Calculated properties

OH-terminated amorphous Ta₂O₅ (4.7 OH nm⁻²), reaction [C2H3O2]* + MoCl5 → Cl* + [C2H3O2]MoCl4* at a full inhibitor layer of acetic acid (bound by AcOH + OH* → C2H3O2* + H2O; 3.9 per nm²), cell footprint 1.27 nm², gas pressure set to 10 Pa
functional: transition-state theory on HSE06-D3(BJ)//r2SCAN+rVV10
remark: not checked against measurements; from a constrained structure, not a true saddle; one patch of a glass that a learned potential made; the slab has a lower form; with estimated vibrations
Arrhenius activation energy at 400 °C, relative to the adsorbed state: 0.57 eV
log10 of the first-order rate constant for reaction of the adsorbed species, in s⁻¹, at 400 °C: 9.0
log10(forward TOF / s⁻¹) at 400 °C, without the back reaction: 4.1

ZrO2 (space group P42/nmc), Ni on Zr's site
functional: r2SCAN with HSE06 band edges
remark: such peaks were too low in GaN; this method missed its lab check on levels
PL band maximum ħω_max for radiative capture of a CBM electron in charge state -1: 2.40 eV